Calculated properties

With PET-MAD-S 1.6 (machine-learned potential), we obtain for the (010) surface of Al3PAs2 (Cc) (11.9 Å film) a surface energy of 0.91 J m⁻².
Calculations on a Ti₂CaSrO₆(100) slab (I4̄2m, tetragonal) (film thickness 5.4 Å) with PBEsol yield a surface energy of 0.92 J m⁻².
Calculations on a copper indium oxide(112̄0) slab (P3m1, trigonal) (film thickness 7.0 Å) with PBE yield a surface energy of 0.52 J m⁻².
Calculations on an orthorhombic dinickel silicide(010) slab (film thickness 5.6 Å) with MACE-MPA-0 (machine-learned potential) yield a surface energy of 2.12 J m⁻².
Calculations on the (101) surface of tetragonal InTe (I4/mcm) (11.0 Å film) with LDA (remark: doubtful: it includes the strain energy of another functional's geometry) yield a surface energy of 0.41 J m⁻².
Calculations on an Al₆ThLu(112̄0) slab (P6̄m2, hexagonal) (film thickness 12.6 Å) with r2SCAN yield a surface energy of 1.39 J m⁻².
Calculations on a PdLi(112̄0) slab (P6̄m2, hexagonal) (film thickness 9.6 Å) with PET-OMat-S (machine-learned potential) yield a surface energy of 1.08 J m⁻².
Calculations on a SnSiO₄(110) slab (C222₁, orthorhombic) (film thickness 15.8 Å) with PBEsol (remark: doubtful: it includes the strain energy of another functional's geometry) yield a surface energy of 0.45 J m⁻².
Calculations on the (101) surface of Zr2Fe (I4/mcm) (10.4 Å film) with LDA (remark: doubtful: it includes the strain energy of another functional's geometry) yield a surface energy of 2.11 J m⁻².
With PBEsol, we obtain for the (010) surface of ZrTiO4 (P21/m) (5.4 Å film) a surface energy of 1.10 J m⁻².
With r2SCAN, we obtain for the (11-20) surface of HfZr3 (P-6m2) (7.9 Å film) (remark: doubtful: it includes the strain energy of another functional's geometry) a surface energy of 1.80 J m⁻².
Calculations on a WVN₂(100) slab (Imm2, orthorhombic) (film thickness 8.5 Å) with r2SCAN (remark: doubtful: it includes the strain energy of another functional's geometry) yield a surface energy of 2.82 J m⁻².
Calculations on a B20 RuGe(001) slab (P2₁3, cubic) (film thickness 9.7 Å) with PBE (remark: doubtful: it includes the strain energy of another functional's geometry) yield a surface energy of 1.56 J m⁻².
Calculations on the (001) surface of MnFe6 (C2/m) (5.6 Å film) with PBE yield a surface energy of 2.92 J m⁻².
Calculations on a Zn₅MgO₆(101̄0) slab (P31m, trigonal) (film thickness 14.6 Å) with PBEsol+D3 (remark: doubtful: it includes the strain energy of another functional's geometry) yield a surface energy of 1.58 J m⁻².
Calculations on a GeSi₃C₃Sn(112̄0) slab (P3m1, trigonal) (film thickness 6.7 Å) with PBEsol yield a surface energy of 1.21 J m⁻².